{"compound": "hexagonal YMnBe", "space_group": "P6₃/mmc", "method": "DFT (r2SCAN)", "formation energy per atom [eV per atom]": 0.04}
{"compound": "BaPtZn", "space_group": "P63/mmc", "method": "the RPA on formation and cohesion (on PBEsol's orbitals)", "RPA formation energy [eV per atom]": -0.67}
{"compound": "double perovskite Y₂CoRuO₆", "method": "r2SCAN+U", "theoretical density [g cm⁻³]": 6.30, "energy relative to competing phases [meV atom⁻¹]": 8}
{"compound": "rhombohedral Ba₂Ca₂P₂Te", "space_group": "R3̄m", "method": "r2SCAN+rVV10", "theoretical density [g cm⁻³]": 3.80, "energy relative to competing phases [meV atom⁻¹]": 7, "cohesive energy per atom [eV per atom]": 4.21}